DFT results

- Hf₃Pt₅ (No. 55): HSE06 isotropic shear modulus μ (Hill approximation) 44.80 GPa, VRH-averaged elastic modulus E 125.4 GPa, Poisson's ratio ν_H in the Hill approximation 0.399, isotropic aggregate V_P 3.858 km s⁻¹, polycrystalline transverse sound velocity 1.579 km s⁻¹, Debye characteristic temperature from elastic data 205.1 K
- Cd₂HgTe₃ (No. 156): LDA isotropic shear modulus μ (Hill approximation) 14.52 GPa, VRH-averaged elastic modulus E 39.35 GPa, elastic constant C11 68.93 GPa, elastic constant C12 35.99 GPa, elastic constant C13 31.51 GPa, elastic constant C33 72.23 GPa
- MgHg₃Se₂Te₂ (No. 35): r²SCAN heat of formation -0.46 eV atom⁻¹
- Mn₃Ga₂Si (No. 65), on the lattice of Mn3Al2Si: r²SCAN total magnetic moment per atom 1.29 μB per atom
- C₆H₈Cl₄Hg₂N₂ (No. 2): r2SCAN+D4 directional harmonic mean hole mass ⟨1/m_h*⟩⁻¹ 1.371 mₑ
- MnPd₄Pt (No. 12), +1% biaxial strain in the (001) plane: r²SCAN total magnetic moment per atom 0.00 μB per atom
- SrCa₃Mg₄ (No. 123): vdW-DF-cx average DOS within approximately ±0.2 eV of the Fermi level 0.838 states/eV per atom, isotropic shear modulus μ (Hill approximation) 15.53 GPa, VRH-averaged elastic modulus E 38.35 GPa, elastic constant C11 51.74 GPa, elastic constant C12 2.06 GPa, elastic constant C13 18.54 GPa
- NbMoCr₂N₂ (No. 99), -0.5% biaxial strain in the (001) plane: SevenNet-l3i5 (machine-learned potential) total energy per atom referenced to zero strain 0.692 meV per atom, mean biaxial stress (tension positive) -1.999 GPa
- CaHfN₂O₈ (No. 147): LDA (remark: doubtful) average electron effective mass 3.97 mₑ
- Sr2AgAuO4 (C2/m): M06-HF calculated minimum direct band gap 9.069 eV
- C₅₀H₆₀N₄S₂ (No. 2), at 2 GPa: PET-OMat-S+D3(BJ) (machine-learned potential) lowest Γ-point phonon frequency excluding acoustic modes (imaginary reported as negative) -30.71 cm-1
- C₄H₁₅B₁₁Br₆Si (No. 2): rVV10 average electron effective mass 0.98 mₑ
- As2SeO6 (Ccce): r²SCAN (remark: doubtful: it relaxed to a cell whose proportions differ from the given one's by over 8%) directional harmonic mean hole mass ⟨1/m_h*⟩⁻¹ 0.540 mₑ, 50th-percentile optical transition energy 5.223 eV
- Cr2Se3 (P-31c), +2% biaxial strain in the (0001) plane: r²SCAN total magnetic moment per atom 1.20 μB per atom
- C₁₀H₁₀Br₂N₂Pd (No. 12), -3% biaxial strain in the (100) plane, other dimensions held: HSE06 calculated minimum direct band gap 3.615 eV
- Co₃RuNi₄Si₄ (No. 6): HSE06 total magnetic moment per atom 0.42 μB per atom